{"formula": "Si", "case": "Sn-N pair (Sn(Si)–N(Si)), charge 0, spin 1/2, about C3v symmetry, nucleus: N with 3 Si at 1.86 to 1.87 Å, part of the defect, 2.84 Å from the atom with the most spin", "xc": "DD-PBE0 on HSE06 geometries", "a_iso(¹⁴N) [MHz]": 82.6, "b(¹⁴N) in A∥ = a + 2b [MHz]": 3.38, "¹⁴N NQCC [MHz]": -2.29, "net unpaired spin inside the atomic Voronoi polyhedron [electrons]": 0.115}
{"formula": "gaseous Rh(iPr-amd)(CO)2", "case": "name: dicarbonyl(N,N'-diisopropylacetamidinato)rhodium", "xc": "ωB97X-D3(BJ)", "energy of zero-point vibrations [eV]": 7.168}
{"formula": "amorphous InGaZnO₄ (a-InGaZnO₄)", "case": "O atom (bonded to 2 In and 1 Zn at 1.91 to 2.08 Å), quenched sample no. 3, free of defects", "xc": "r2SCAN meta-GGA", "remark": "such values missed their lab check; a learned potential made the glass", "¹⁷O NMR quadrupolar coupling parameter C_Q [MHz]": 5.89, "electric-field-gradient (EFG) asymmetry η": 0.45}
{"formula": "AlMe3 adsorbed on amorphous SiO2 with 2.1 OSiMe3 and 2.1 OH per nm²", "case": "non-dissociative adsorption, θ = 0.69 nm⁻²", "xc": "HSE06-D3//r²SCAN+rVV10", "remark": "not checked against measurements; distant slab atoms move, so it may depend on the cell's size; one small patch, and a learned potential made the glass; counts from the monomer, though the vapour can be largely dimers; the surface is metastable, as it has a lower form", "electronic adsorption energy ΔE_ads, exothermic negative [eV]": -1.12}
{"formula": "gas-phase abstraction Ru(PhEt)(chd) + OH → Ru(cyclo[C(CH2CH2)CHCHCHCHCH])(chd) + H2O", "case": "PhEt: ethylbenzene, chd: 1,3-cyclohexadiene", "xc": "ωB97M-V//ωB97X-D3(BJ)", "κ_Eck at 100 °C for the highest-lying TS": 1, "κ_Eck at 200 °C for the highest-lying TS": 1, "κ_Eck at 300 °C for the highest-lying TS": 1, "κ_Eck at 400 °C for the highest-lying TS": 1}
{"formula": "Ag-decorated (101̄2)[12̄10] symmetric tilt grain boundary in hcp Ru", "case": "substituted for Ru, areal solute concentration 1.46 atoms/nm²", "xc": "LAK + Landauer transport", "remark": "the same calculation in r2SCAN missed its lab check on pure metals' clean boundaries; may not be converged", "solute-induced increase in specific grain boundary resistance [fΩ m²]": 0.005, "specific resistance (resistance × area) [fΩ m²]": 0.555, "⟨R⟩, average electron reflection probability [%]": 49.2, "Landauer G/A [×10¹⁵ S/m²]": 0.8876}
{"formula": "a-Si₃N₄ surface (4.3 NH₂ nm⁻², 4.3 NH nm⁻²)", "case": "band of the antisymmetric N-H stretch of NH2 bonded to Si (the higher in wavenumber of 2 such; one mode per cell), cell covering 1.2 square nanometres", "xc": "rev-vdW-DF2", "remark": "not checked against measurements; one small patch, and a learned potential made the glass", "integrated IR absorption intensity per cell, polarised along the surface normal [km/mol]": 3.2}
{"formula": "the gas-phase dissociative ionization e⁻ + Hf(NH2)3 → Hf(NH2)2 + NH2⁺ + 2 e⁻", "xc": "CCSD(T)//ωB97X-D3(BJ)", "remark": "not checked against measurements; the spin-orbit correction may lower a closed shell slightly too much", "0 K thermochemical limit for the reaction [eV]": 15.31}
{"formula": "4H-SiC", "case": "F-B pair (Fᵢ–B(C)), lowest-energy configuration for each charge state", "xc": "HSE06 hybrid DFT", "remark": "not checked against measurements", "trace of the relaxation volume tensor for q = +2, E_F at the VBM [Å³]": 13.2, "relaxation volume of the defect with charge +2, electron chemical potential at the CBM [Å³]": 14.0, "biaxial strain coefficient of the formation energy ((001) plane, tensile strain positive) in charge state +2, Fermi energy at the valence-band maximum [meV/%]": -501, "dE_f/dε for uniaxial stress ∥ [100] (ε > 0 in tension, q = +2, E_F = E_VBM, min. over orientations) [meV/%]": -217, "maximum strain derivative of the defect formation energy over orientations, uniaxial tension along [100], charge state +2, Fermi level at the VBM [meV/%]": -161}
{"formula": "(Mg, Hf)-codoped w-AlN with Mg on 4.17% and Hf on 4.17% of cation sites", "case": "cell relaxed to zero stress, single Al₄₄Mg₂Hf₂N₄₈ SQS, all units switched together via the layered hexagonal phase", "xc": "HSE06 on r²SCAN+rVV10 geometries", "computed energy gap (at the transition state) [eV]": 4.3}
{"formula": "a-HfO₂ slab with 6.7 surface OH per nm²", "case": "reaction butanal → C4H7O* + H* (as an enolate), cell footprint 1.19 nm²", "xc": "r²SCAN+rVV10", "remark": "this method missed its lab check on barriers; one patch of a glass that a learned potential made", "energy barrier with respect to the adsorbed state [eV]": 0.86, "E_TS relative to the separated reactants [eV]": -0.36}
{"formula": "clean (110) facet of W", "case": "reaction MoCl5 → MoCl4* + Cl* at a full inhibitor layer of acetylacetone (enol) (bound by Hacac → C5H7O2* + ½ H2; 2.7 per nm²), cell footprint 1.48 nm²", "xc": "optB88-vdW//r²SCAN+rVV10", "remark": "not checked against measurements; other bonds change too; the inhibitors move aside, over an unknown barrier", "ΔE_r for forming the adsorbed products from the non-interacting reactants [eV]": -1.16}
{"formula": "bare α-Al2O3(0001)", "case": "surface Al atom (bonded to 3 O, and to Br of the adsorbate; 0.5 Å above the adsorbate-free surface's top heavy atom) beside reacted HBr (split into Br (on Al) and H (on O)), coverage 0.73 per nm²", "xc": "PBEsol ΔSCF on r²SCAN+rVV10 geometries", "remark": "its lab check passed, but had no case like this; other products may be lower", "Al 2p3/2 binding energy shift relative to the substrate peak [eV]": 0.09}
{"formula": "SiH₃N(CH₃)₂* on tetragonal MoSi₂(110) (Mo/Si termination)", "xc": "rev-vdW-DF2", "remark": "some starts fell apart, so it may be short-lived", "longest Si–H bond in the adsorbed species [Å]": 1.89}
{"formula": "bare Mo(110)", "case": "In atom (bonded to 4 Mo of the surface) of reacted InCl3 (split into In (on Mo) and 3 × Cl (on Mo)), coverage 0.89 per nm²", "xc": "PBEsol ΔSCF on r²SCAN+rVV10 geometries", "remark": "its lab check passed, but had no case like this; its calibration, in a metal, may not carry over; other products may be lower", "E_B(In 3d5/2) (E_F = 0, calibrated to one experimental line) [eV]": 443.34}
{"formula": "Ir(MeCp)(chd) adsorbed on Ir(111) precovered with 7.4 O per nm²", "case": "1.61 nm² cell, chd: 1,3-cyclohexadiene", "xc": "rev-vdW-DF2", "remark": "an adsorbed state may be short-lived", "net QTAIM charge on the adsorbate [e]": 0.50, "change in work function due to adsorption [eV]": -1.72, "maximum harmonic vibrational wavenumber of the adsorbate [cm^-1]": 3145}